First-principles data

| Crystal | Theory | Remark | Static dielectric constant |
|---|---|---|---|
| amorphous HZO (Zr:Hf = 88:12) | r2SCAN | a learned potential made the glass | 28.0 |
| amorphous Si₀.₄₆C₀.₂₈N₀.₂₆:H (50 at.% H, mass density 1.844 g cm⁻³) | r2SCAN | a learned potential made the glass | 5.18 |
| amorphous La₂₇.₅Mg₉.₄Hf₄.₁O₅₈.₉ | r2SCAN | a learned potential made the glass | 22.6 |
| amorphous Si75Zr25 oxynitride with 25% N | r2SCAN | a learned potential made the glass | 7.61 |
| amorphous Si₃₃.₅Mg₈.₉O₂₀.₇N₃₆.₈ | r2SCAN | a learned potential made the glass | 8.22 |
| amorphous In₂₈Zn₆.₁Ga₃.₂Sn₃.₂O₅₉.₄ | r2SCAN | a learned potential made the glass | 15.4 |
| amorphous Ta₂₀.₂Al₆.₂Hf₄.₇O₆₉ | r2SCAN | a learned potential made the glass | 14.8 |
| amorphous Hf₃₃.₅Al₁.₈O₅₅N₉.₇ | r2SCAN | a learned potential made the glass | 21.9 |